C26H20Mn2N4O12P2 [P-1] | r²SCAN+rVV10 | net magnetic moment μ 0.0 μ_B/atom
Rb2VF5 [P4/mmm] | r²SCAN+U | net magnetic moment μ 0.0 μ_B/atom
Ag2Cl6Pu [P4_2/mnm] | r²SCAN+U | net magnetic moment μ 0.4 μ_B/atom
NiRhO4 [P2/m] | r²SCAN+U | net magnetic moment μ 0.0 μ_B/atom
Mn8N [I4/mmm] | r²SCAN | net magnetic moment μ 0.0 μ_B/atom
InO6RhSr2 [Fm-3m] | r²SCAN | net magnetic moment μ 0.2 μ_B/atom
CoFe7 [I4/mmm] | r²SCAN | net magnetic moment μ 2.5 μ_B/atom
BrCr2IS2 [Pmm2] | r²SCAN+rVV10 | net magnetic moment μ 1.0 μ_B/atom
F6Fr2GdNa [Fm-3m] | r²SCAN | net magnetic moment μ 0.7 μ_B/atom
AgBi2O8Te [C2/m] | r²SCAN | net magnetic moment μ 0.0 μ_B/atom
FeGeNi6 [P4/mmm] | r²SCAN | net magnetic moment μ 0.8 μ_B/atom
MgO12Ru2Sr6 [C2/m] | r²SCAN | net magnetic moment μ 0.0 μ_B/atom
B3CrTi [Cmcm] | r²SCAN | net magnetic moment μ 0.0 μ_B/atom
F6PuRb [R-3] | r²SCAN+U | net magnetic moment μ 0.4 μ_B/atom
Cl5Cs2Eu [Pnma] | r²SCAN+rVV10 | net magnetic moment μ 0.8 μ_B/atom
Al3MoY2 [R-3m] | r²SCAN | net magnetic moment μ 0.0 μ_B/atom
Ga2O7V2 [C2/c] | r²SCAN+U | net magnetic moment μ 0.2 μ_B/atom
RbTlCuBr4 [P21] | r²SCAN+U+rVV10 | net magnetic moment μ 0.0 μ_B/atom
stannite-type CoCu2Se4Sn | r²SCAN | net magnetic moment μ 0.0 μ_B/atom
In2Sr4Zn [R-3m] | r²SCAN | net magnetic moment μ 0.2 μ_B/atom
Li8NpTe6 [R-3] | r²SCAN+rVV10 | net magnetic moment μ 0.0 μ_B/atom
F11V5 [P2_1/c] | r²SCAN+U | net magnetic moment μ 0.0 μ_B/atom
Ba2NpO6Zn [Fm-3m] | r²SCAN | net magnetic moment μ 0.0 μ_B/atom
FeSn2 [C2/m] | r²SCAN | net magnetic moment μ 0.8 μ_B/atom